Computed values

formula	space group	method	result
GaRh3B	P63/mmc, No. 194	r2SCAN	unscreened free-carrier plasma energy ħω_p 4.22 eV; minimum unscreened ħω_p over polarizations 4.01 eV; lowest plasmon energy ħω_pl 16.64 eV; −Re(ε)/Im(ε) at a wavelength of 633 nm 0.18; solar-weighted absorptance of an optically thick sample 40 %; T_lum (film thickness 10 nm) 21 %
FeMnN2	R3m, No. 160	r2SCAN	magnetic moment per atom 0.00 μB per atom